First-principles data

r²SCAN run on A15 RhV₃ finished: size of the change of volume for each N atom added = 6.2 Å³